Calculated properties

Compound & System & Method & Remark & ΔBE(Ta 4f7/2) vs. the substrate peak [eV] \\
\hline
bare θ-TaN(0001), ending in Ta & surface Ta atom (bonded to H and 3 N, and to O of the adsorbate; level with the adsorbate-free surface's top heavy atom; one of 2 alike) beside reacted EtOH (split into C2H5O (on Ta) and H (on Ta)), coverage 1.12 per nm² & RPBE ΔSCF on r2SCAN+rVV10 geometries & its lab check passed, but had no case like this; the surface is metastable, as it has a lower form; other products may be lower & -0.36 \\